{"compound": "K3AlF6", "space_group": "R-3", "method": "PET-MAD-S 1.6+D3(BJ) (machine-learned potential)", "total-energy difference E − E_Fm-3m [meV atom⁻¹]": -13.37}
{"compound": "K2SnI6", "space_group": "P4/mnc", "method": "DFT (LDA)", "remark": "doubtful: it includes the strain energy of another functional's geometry", "total-energy difference E − E_Fm-3m [meV atom⁻¹]": -34.36}